[transition-state theory on rev-vdW-DF2//r²SCAN+rVV10] Si0.5Ge0.5(100)-(2×1), with one H on each dimer atom, etch step (*Si)Si(OH)3 + H2O(g) → *SiH + Si(OH)4(g) (H2O breaking the last Si-Si back bond; once the site has reacted with 2 H2O), at the Si that starts bonded to O at 1.63, O at 1.64, O at 1.65 and Si at 2.36 Å, whose 2.36 Å bond breaks, 1.22 nm² cell (remark: r2SCAN+rVV10 missed its lab check on barriers; one random arrangement of the alloy): log10 of the rate of crossing the barrier in s⁻¹ (from the gas at 1 Torr, per free site, 25 °C) = -15.7, log10 of the rate of crossing the barrier in s⁻¹ (from the gas at 1 Torr, per free site, 250 °C) = -8.3, log10 of the rate of crossing the barrier in s⁻¹ (from the gas at 1 Torr, per free site, 600 °C) = -4.3, log10 of the rate constant of crossing the barrier in s⁻¹ (from the adsorbed state, 25 °C) = -11.8, log10 of the rate constant of crossing the barrier in s⁻¹ (from the adsorbed state, 250 °C) = -1.8, log10 of the rate constant of crossing the barrier in s⁻¹ (from the adsorbed state, 600 °C) = 3.4